{"formula": "MnRaSbF", "sg": "P4/nmm, No. 129", "xc": "SOGGA", "remark": "not the ground state", "electronic density of states near the Fermi level (within about 0.2 eV) [states/eV per atom]": 0.544, "spin polarization near EF [%]": -5.79, "max. atomic spin moment ms [μ_B]": 3.542}
{"formula": "HfSnSe3", "sg": "P2_1/m, No. 11", "case": "isolated sheet, 2L", "xc": "N12-SX", "electron affinity (EA) [eV]": 4.48}
{"formula": "Pd3Ta2", "sg": "I4/mmm, No. 139", "case": "(110) surface, film thickness 4.0 Å", "xc": "HSE", "electronic density of states near the Fermi level (within about 0.2 eV) [states/eV per atom]": 0.727}
{"formula": "ordered Cd0.4Zn0.6Te", "sg": "R3m, No. 160", "case": "neutral Cd antisite on the Te site (Cd_Te) (site 3 of 5), supercell of 40 atoms", "xc": "HSE", "calculated largest energy gap near the Fermi level [eV]": 0.977, "measured": "Cd0.4Zn0.6Te (alloy, zincblende, F-43m): optical gap = 1.7 eV (film, direct, thermally evaporated, annealed at 400 C in Ar, UV-VIS-NIR spectroscopy)"}
{"formula": "Ga8PtY2", "sg": "P4/mmm, No. 123", "case": "neutral missing Pt atom (v_Pt), 44 atoms per supercell, pure elements as reference", "xc": "r²SCAN+SOC", "remark": "doubtful: it includes the strain energy of another functional's geometry", "defect formation energy [eV]": 2.73}
{"formula": "Sr3Pt", "sg": "P312", "xc": "r²SCAN", "unit-cell edge length a [Å]": 7.435, "unit-cell parameter c [Å]": 7.103}
{"formula": "CuY3Mg3Ge2", "sg": "P-62m, No. 189", "case": "(10-10) surface, film thickness 18.6 Å", "xc": "HSE", "remark": "doubtful: it includes the strain energy of another functional's geometry", "surface energy [J m-2]": 1.29}
{"formula": "Heusler alloy Ru2TiGe", "case": "(110) surface, film thickness 8.5 Å", "xc": "TASK", "electronic density of states near the Fermi level (within about 0.2 eV) [states/eV per atom]": 0.415}
{"formula": "CuNi3Co2", "sg": "P-3m1, No. 164", "xc": "SOGGA", "electronic density of states near the Fermi level (within about 0.4 eV) [states/eV per atom]": 1.254, "spin polarization near EF [%]": -64.34, "max. atomic spin moment ms [μ_B]": 1.683}
{"formula": "ordered BiOCl0.5Br0.5", "case": "neutral missing Br atom (v_Br) in a sheet, with -2% equibiaxial in-plane strain applied to a 24-atom cell", "xc": "GGA-PBEsol", "vertical distance between the top and bottom atoms [Å]": 5.639, "average outward movement of the atoms coordinating the defect site [Å]": -0.002, "greatest distance moved by any host atom [Å]": 0.045}
{"formula": "NiTi3", "sg": "Pm-3n, No. 223", "case": "Co replacing Ni (Co_Ni), substituted fraction x = 1/8", "xc": "r²SCAN", "substitution energy E_sub [eV]": 0.47}
{"formula": "MnWTa2", "case": "(100) slab, approx. thickness: 9 Å, orientation: {110} (parent cubic basis), substitution: Re for outermost Mn", "xc": "GGA-PBEsol", "average nearest-neighbour interatomic distance [Å]": 2.672, "vertical distance between the top and bottom atoms [Å]": 6.720, "separation between a replacement atom and the closest atom in the rest of the thin film [Å]": 2.656}
{"formula": "Sc2La2N2O3", "sg": "Cm, No. 8", "xc": "r²SCAN", "formation energy referenced to the C2/m phases of La4N2O3 and Sc4N2O3 [meV/atom]": 116.1}
{"formula": "B5P2AsSb2", "sg": "Imm2, No. 44", "case": "(010) surface, film thickness 6.8 Å", "xc": "r²SCAN", "surface energy [J m-2]": 1.40}
{"formula": "HfTiMoNi", "sg": "F-43m", "case": "(110) surface, 6.6 Å film", "xc": "HISS", "remark": "doubtful: it includes the strain energy of another functional's geometry", "surface energy [J m-2]": 2.48}
{"formula": "VNi2S4", "sg": "Imma, No. 74", "case": "Pt replacing Ni (Pt_Ni) (4-fold site), substituted fraction x = 1/8", "xc": "v2-sregTM", "electronic density of states near the Fermi level (within about 0.4 eV) [states/eV per atom]": 0.508, "spin polarization near EF [%]": 19.80, "net spin magnetization integrated over the cell [μ_B]": 4.436, "max. atomic spin moment ms [μ_B]": 1.225}
{"formula": "Ti2ZrH4", "sg": "Fd-3m, No. 227", "case": "Hf replacing Ti (Hf_Ti), substituted fraction x = 1/16", "xc": "GGA-PBEsol", "substitution energy E_sub [eV]": 0.38}
{"formula": "V2FeO4", "sg": "Fd-3m, No. 227", "case": "Mn replacing vanadium (Mn_V), substituted fraction x = 1/8", "xc": "GGA-PBEsol", "substitution energy E_sub [eV]": 1.36}
{"formula": "Hf2Ti4PdSb", "sg": "Pm", "xc": "LAK", "remark": "doubtful: it includes the strain energy of another functional's geometry", "formation energy from the elements [eV/atom]": -0.23}
{"formula": "Ni2Pt", "case": "(001) slab, ca. 11 Å thick, outermost nickel exchanged for copper", "xc": "GGA-PBEsol", "average nearest-neighbour interatomic distance [Å]": 2.536, "vertical distance between the top and bottom atoms [Å]": 9.034, "separation between a replacement atom and the closest atom in the rest of the thin film [Å]": 2.535}
{"formula": "SnPd", "case": "(110) slab, ca. 10 Å thick, outermost tin exchanged for silicon", "xc": "HSE", "calculated band gap Eg [eV]": 0.00}
{"formula": "TiUCsTe5", "sg": "Pmma, No. 51", "case": "neutral missing Cs atom (v_Cs), supercell of 32 atoms", "xc": "GGA-PBEsol", "electronic density of states near the Fermi level (within about 0.4 eV) [states/eV per atom]": 0.962, "spin polarization near EF [%]": 57.57, "net spin magnetization integrated over the cell [μ_B]": 6.738, "max. atomic spin moment ms [μ_B]": 1.631}
{"formula": "PdTlF3", "sg": "Pm-3m, No. 221", "xc": "DFT-LDA", "electronic density of states near the Fermi level (within about 0.4 eV) [states/eV per atom]": 0.278}
{"formula": "T′-CuLa2O4", "sg": "I4/mmm, No. 139", "case": "Nb replacing Cu (Nb_Cu), substituted fraction x = 1/5", "xc": "HSE", "electronic density of states near the Fermi level (within about 0.4 eV) [states/eV per atom]": 0.141}